When an F atom (bonded to 2 Hf of the surface) of reacted F2 (split into 2 × F (on Hf)) on bare, unpassivated (-111) surface of the monoclinic polymorph of HfO2 (surface coverage 0.76 nm⁻²) is calculated with r²SCAN on r²SCAN+rVV10 geometries (remark: other products may be lower), the ground-state QTAIM charge of F is -0.75 e, the Bader charge of F with the core hole (hole charge included) is 0.00 e and the increase in the adsorbate's Bader electron population with the core hole (an overestimate of the charge transfer) is 0.24.

We ran r²SCAN on r²SCAN+rVV10 geometries on an F atom (in F3S; bonded to S; F-S 1.61 Å) of reacted SF6 (split into F3S (on Si) and 3 × F (on Si)) on clean Si(100)-p(2×2) with buckled dimers (surface coverage 0.85 nm⁻²) (remark: other products may be lower) and found that its ground-state QTAIM charge of F is -0.66 e.

We ran r²SCAN on r²SCAN+rVV10 geometries on an F atom (bonded to Al of the surface; accepting an H bond from O; one of 2 alike) of reacted ClF3 (split into ClFO (with O from the slab, with no bond to the surface) and 2 × F (on Al)) on a-Al2O3 functionalized with OH at 7.2 groups/nm² (surface coverage 0.90 nm⁻²) (remark: one small patch, and a learned potential made the glass; the surface is metastable, as it has a lower form; other products may be lower) and found that its ground-state QTAIM charge of F is -0.82 e, its Bader charge of F with the core hole (hole charge included) is -0.05 e, its increase in the adsorbate's Bader electron population with the core hole (an overestimate of the charge transfer) is 0.17 and its peak-to-peak variation of the initial-state fluorine 1s shift among like atoms is 0.21 eV.

We ran r²SCAN on r²SCAN+rVV10 geometries on an F atom (bonded to Ti of the surface; one of 4 alike) of reacted SF6 (split into F2S (with no bond to the surface) and 4 × F (on Ti)) on bare TiN(100) surface (surface coverage 0.86 nm⁻²) (remark: other products may be lower) and found that its ground-state QTAIM charge of F is -0.65 e, its Bader charge of F with the core hole (hole charge included) is 0.01 e and its increase in the adsorbate's Bader electron population with the core hole (an overestimate of the charge transfer) is 0.44.

When an F atom (bonded to Al; accepting an H bond from O; one of 2 alike) of intact adsorbed AlF3 on α-cristobalite SiO2(101) with 4.9 single silanols per nm² (coverage 0.61 per nm²) is calculated with r²SCAN on r²SCAN+rVV10 geometries, the ground-state QTAIM charge of F is -0.84 e, the Bader charge of F with the core hole (hole charge included) is 0.01 e and the increase in the adsorbate's Bader electron population with the core hole (an overestimate of the charge transfer) is 0.09.

We ran r²SCAN on r²SCAN+rVV10 geometries on an F atom (bonded to C; one of 6 alike) of intact adsorbed hexafluoroacetylacetone (enol) on Ir(111), with a quarter layer of O in fcc hollows (2×2) (coverage 0.98 per nm²) (remark: a bond of the surface opens) and found that its ground-state QTAIM charge of F is -0.66 e, its Bader charge of F with the core hole (hole charge included) is 0.04 e and its increase in the adsorbate's Bader electron population with the core hole (an overestimate of the charge transfer) is 0.56.

We ran r²SCAN on r²SCAN+rVV10 geometries on an F atom (in F5W; bonded to W, and to Ru of the surface; F-W 1.97 Å, F-surface Ru 2.21 Å; one of 2 alike) of the adsorbed product of the step WF6 → WF5* + F* on bare Ru(0001) (coverage 0.99 per nm²) (remark: the product may have lower forms) and found that its ground-state QTAIM charge of F is -0.65 e, its Bader charge of F with the core hole (hole charge included) is -0.02 e and its increase in the adsorbate's Bader electron population with the core hole (an overestimate of the charge transfer) is 0.65.

We ran r²SCAN on r²SCAN+rVV10 geometries on an F atom (in F5Mo; bonded to Mo; F-Mo 1.88 Å; one of 4 alike) of reacted MoF6 (split into F5Mo (on N) and F (on Si)) on amorphous Si3N4 with 4.3 NH2 and 4.3 NH per nm² (coverage 0.86 per nm²) (remark: one small patch, and a learned potential made the glass; the surface is metastable, as it has a lower form; other products may be lower) and found that its ground-state QTAIM charge of F is -0.63 e, its Bader charge of F with the core hole (hole charge included) is 0.03 e, its increase in the adsorbate's Bader electron population with the core hole (an overestimate of the charge transfer) is 0.25 and its peak-to-peak variation of the initial-state fluorine 1s shift among like atoms is 0.18 eV.